Calculations on Pd replacing Hf in baddeleyite-type HfO₂ (N↑ − N↓ equivalent to 1 μB at q = -1 and 0 μB at q = -2, higher-lying local minimum at q = -2) with r2SCAN meta-GGA (remark: a lower electronic state was found; this method missed its lab check) yield a (2-/-) defect level above the top of the valence band of 2.82 eV and a (2-/-) defect level below the bottom of the conduction band of 1.77 eV.